Simulation summary

| crystal | case | method | remark | result |
|---|---|---|---|---|
| bixbyite In2O3 | V_In, 6-fold O-coordinated In site, mean distance 2.19 Å, total magnetic moment 2 μB for q = +1 and 1 μB for q = 0 | HISS | the same atoms are lower as another defect; the host also self-traps holes; such barriers missed their lab check, and real ones can be far lower | nonradiative hole capture barrier in the Marcus approximation, charge state 0 before capture 0.00 eV |
| SF6/r-TiO2(110) (clean) | adsorbed without dissociation, 0.87/nm² | ωB97M-V//r2SCAN+rVV10 | not checked against measurements; depends on the slab's thickness | adsorption energy, negative when adsorption is favourable -0.48 eV |